Simulation summary

r2SCAN+D3(BJ) predicts that V_{Te}^{0} (site 3 of 6) in BiInSb2Te6 (space group P1) (30-atom supercell, referenced to the pure elements) has a formation enthalpy of 1.65 eV. DFT (r2SCAN) predicts that Zr_{W}^{0} in ZrTiW2Si8 (space group C222) (24-atom supercell, referenced to the pure elements) has a formation enthalpy of -0.70 eV. hybrid DFT (HSE06) gives a neutral O interstitial in Rh2MoO6 (space group P42/mnm) (36-atom cell, from the pure elements) (remark: doubtful: it includes the strain energy of another functional's geometry) a formation enthalpy of 2.69 eV. SevenNet-l3i5 (machine-learned potential) predicts that V_{Ga}^{0} (4-fold site) in La2Rh4ZnGa3 (space group P-4m2) (30-atom supercell, referenced to the pure elements) has a formation enthalpy of 1.66 eV. DFT (PBEsol) gives V_{Ti}^{0} (site 1 of 3) in Rb2Ti6O13 (rubidium hexatitanate) (space group C2/m) (42-atom supercell, referenced to the pure elements) a formation enthalpy of 12.93 eV. DFT (PBEsol) predicts that V_{Ga}^{0} (next to 1 As and 3 P) in Ga5NP2As2 (space group Imm2) (30-atom supercell, referenced to the pure elements) has a formation enthalpy of 2.90 eV. hybrid DFT (HSE06) gives V_{Si}^{0} in Ti5Si3O (space group P6_3/mcm) (36-atom supercell, referenced to the pure elements) (remark: doubtful: it includes the strain energy of another functional's geometry) a formation enthalpy of 3.68 eV. r2SCAN+rVV10 gives v_{V}^{0} in VOF (vanadium(III) oxyfluoride) (space group P4_12_12) (24-atom supercell, referenced to the pure elements) (remark: doubtful: it includes the strain energy of another functional's geometry) a formation enthalpy of 4.18 eV.